TaO2 in I41/a / rev-vdW-DF2 / shortest O-O interatomic distance 2.698 Å / minimum O-Ta distance 1.958 Å / shortest Ta-Ta interatomic distance 2.709 Å
(311) twin boundary in rutile SnO2 / r2SCAN / closest O-O contact distance 2.57 Å / shortest O-Sn distance 1.94 Å / closest Sn-Sn contact distance 2.90 Å
wurtzite zinc monoxide in #186 / rev-vdW-DF2 (remark: has imaginary modes) / shortest O-O interatomic distance 3.236 Å / minimum O-Zn distance 1.987 Å / shortest Zn-Zn interatomic distance 3.236 Å
trititanium pentaoxide in #12 / rev-vdW-DF2 / shortest O-O interatomic distance 2.625 Å / minimum O-Ti distance 1.879 Å / shortest Ti-Ti interatomic distance 2.676 Å
Magnéli phase tetratitanium heptaoxide / rev-vdW-DF2 (remark: open d shells are described poorly without a U) / shortest O-O interatomic distance 2.606 Å / minimum O-Ti distance 1.869 Å / shortest Ti-Ti interatomic distance 2.809 Å
[010](201) symmetrical tilt boundary in rutile-type TiO2 / r2SCAN (remark: may depend on the cell's size) / closest O-O contact distance 2.45 Å / shortest O-Ti distance 1.74 Å / closest Ti-Ti contact distance 2.79 Å
tetragonal palladium monoxide / rev-vdW-DF2 / shortest O-O interatomic distance 2.697 Å / minimum O-Pd distance 2.040 Å / shortest Pd-Pd interatomic distance 3.062 Å
(-121)-oriented twin boundary within monoclinic ZrO2 / r2SCAN (remark: a lower structure may exist) / closest O-O contact distance 2.34 Å / shortest O-Zr distance 1.96 Å / closest Zr-Zr contact distance 2.99 Å